4H-CSi, C-Cl pair (C_Si–Cl_C), lowest-energy configuration for each charge state / HSE06 hybrid DFT (remark: not checked against measurements) / hydrostatic strain-induced shift in formation energy for charge state q = +3 at ΔV/V = -1.5%, with EF at the valence band maximum 37 meV / hydrostatic strain-induced shift in formation energy for charge state q = +3 at ΔV/V = +1.5%, with EF at the valence band maximum -41 meV / strain-induced shift in formation energy under -2% in-plane biaxial strain on (001), q = +3, EF = E_VBM 408 meV / strain-induced shift in formation energy under +2% in-plane biaxial strain on (001), q = +3, EF = E_VBM 46 meV / strain-induced shift in formation energy for the lowest-energy defect orientation, uniaxial stress along [100], -1% strain, q = +3, EF = E_VBM 167 meV / strain-induced shift in formation energy for the lowest-energy defect orientation, uniaxial stress along [100], +1% strain, q = +3, EF = E_VBM 28 meV
c-Si, S-Te pair (S_Si–Te_Si), lowest-energy configuration for each charge state / HSE06 hybrid DFT / formation energy change ΔE_form of the defect in charge state 0 for a -1.5% hydrostatic change in cell volume 89 meV / formation energy change ΔE_form of the defect in charge state 0 for a +1.5% hydrostatic change in cell volume -91 meV / formation energy shift for q = 0 under -2% in-plane biaxial strain on (001), energetically preferred orientation -6 meV / formation enthalpy change of the defect in charge state 0 with uniaxial loading along [110] to -1% strain, preferred orientation -11 meV
monoclinic HfO2 (space group P21/c), N on O's site next to Nb on Hf's site, in its lowest form at each charge / HSE06 hybrid DFT (remark: the pair may not be bound; the supercell may bias an open shell's anisotropy; not checked against measurements) / hydrostatic strain-induced shift in formation energy for charge state q = -2 at ΔV/V = -1.5%, with EF at the valence band maximum 124 meV / hydrostatic strain-induced shift in formation energy for charge state q = -2 at ΔV/V = +1.5%, with EF at the valence band maximum -81 meV / strain-induced shift in formation energy under -2% in-plane biaxial strain on (001), q = -2, EF = E_VBM 282 meV / strain-induced shift in formation energy under +2% in-plane biaxial strain on (001), q = -2, EF = E_VBM -214 meV / change in defect formation energy at -1% strain under uniaxial stress along [100], charge state -2, Fermi level at the VBM 113 meV / change in defect formation energy at +1% strain under uniaxial stress along [100], charge state -2, Fermi level at the VBM -108 meV
wurtzite GaN (space group P63mc), S-vacancy pair (S_N–V_N), lowest-energy configuration for each charge state / HSE06 hybrid DFT (remark: not checked against measurements) / formation energy change ΔE_form of the defect in charge state 0 for a -1.5% hydrostatic change in cell volume 206 meV / formation energy change ΔE_form of the defect in charge state 0 for a +1.5% hydrostatic change in cell volume -211 meV / ΔE_form (-2% biaxial strain, (001) plane, q = 0) 184 meV / ΔE_form (+2% biaxial strain, (001) plane, q = 0) -334 meV / formation enthalpy change of the defect in charge state 0 with uniaxial loading along [100] to -1% strain, preferred orientation -53 meV / formation enthalpy change of the defect in charge state 0 with uniaxial loading along [100] to +1% strain, preferred orientation -98 meV
CuAu-I ordered As2GaIn, Si-vacancy pair (Si_In–V_In), alloy with ordered site occupancies, energetically preferred defect structure taken separately for each charge / HSE06 hybrid DFT (remark: not checked against measurements) / hydrostatic strain-induced shift in formation energy for charge state q = -2 at ΔV/V = -1.5%, with EF at the valence band maximum -260 meV / hydrostatic strain-induced shift in formation energy for charge state q = -2 at ΔV/V = +1.5%, with EF at the valence band maximum 236 meV / strain-induced shift in formation energy under -2% in-plane biaxial strain on (001), q = -2, EF = E_VBM -514 meV / strain-induced shift in formation energy under +2% in-plane biaxial strain on (001), q = -2, EF = E_VBM 347 meV / ΔE_form (-1% strain, uniaxial stress ∥ [100] of tetragonal cell, q = -2, EF at VBM, most stable orientation) -204 meV / ΔE_form (+1% strain, uniaxial stress ∥ [100] of tetragonal cell, q = -2, EF at VBM, most stable orientation) 28 meV
zinc-blende GaSb, Si-vacancy pair (Si_Sb–V_Sb), lowest-energy configuration for each charge state / HSE06 hybrid DFT (remark: not checked against measurements) / formation energy change ΔE_form of the defect in charge state 0 for a -1.5% hydrostatic change in cell volume -149 meV / formation energy change ΔE_form of the defect in charge state 0 for a +1.5% hydrostatic change in cell volume 128 meV / formation energy shift for q = 0 under -2% in-plane biaxial strain on (001), energetically preferred orientation -407 meV / formation energy shift for q = 0 under +2% in-plane biaxial strain on (001), energetically preferred orientation 95 meV / formation enthalpy change of the defect in charge state 0 with uniaxial loading along [110] to -1% strain, preferred orientation -154 meV / formation enthalpy change of the defect in charge state 0 with uniaxial loading along [110] to +1% strain, preferred orientation 13 meV
diamond-cubic Ge (space group Fd-3m), Ni on Ge's site, in its lowest form at each charge / HSE06 hybrid DFT / hydrostatic strain-induced shift in formation energy for charge state q = -2 at ΔV/V = -1.5%, with EF at the valence band maximum -20 meV / hydrostatic strain-induced shift in formation energy for charge state q = -2 at ΔV/V = +1.5%, with EF at the valence band maximum 14 meV / strain-induced change in formation energy of the defect in charge state -2 with the Fermi level at the valence band maximum, most favourable orientation, (001) biaxial strain of -2% -306 meV / strain-induced change in formation energy of the defect in charge state -2 with the Fermi level at the valence band maximum, most favourable orientation, (001) biaxial strain of +2% -411 meV / strain-induced shift in formation energy for the lowest-energy defect orientation, uniaxial stress along [110], -1% strain, q = -2, EF = E_VBM -166 meV / strain-induced shift in formation energy for the lowest-energy defect orientation, uniaxial stress along [110], +1% strain, q = -2, EF = E_VBM -132 meV
low quartz (O2Si), Mg-H pair (Mg_Si–H_i), lowest-energy configuration for each charge state / HSE06 hybrid DFT (remark: not checked against measurements) / hydrostatic strain-induced shift in formation energy for charge state q = -1 at ΔV/V = -1.5%, with EF at the valence band maximum 58 meV / hydrostatic strain-induced shift in formation energy for charge state q = -1 at ΔV/V = +1.5%, with EF at the valence band maximum -59 meV / strain-induced shift in formation energy under -2% in-plane biaxial strain on (001), q = -1, EF = E_VBM 208 meV / strain-induced shift in formation energy under +2% in-plane biaxial strain on (001), q = -1, EF = E_VBM -222 meV / strain-induced shift in formation energy for the lowest-energy defect orientation, uniaxial stress along [100], -1% strain, q = -1, EF = E_VBM 6 meV / strain-induced shift in formation energy for the lowest-energy defect orientation, uniaxial stress along [100], +1% strain, q = -1, EF = E_VBM -90 meV